When the (100) surface plane of rutile molybdenum(IV) oxide (4.6 Å thick film) is calculated with PBEsol (remark: doubtful), the maximum local spin moment is 0.560 μB.

When AlBN2 (Amm2, No. 38) is calculated with rVV10, the average nearest-neighbor distance around Al (CN = 3) is 1.789 Å.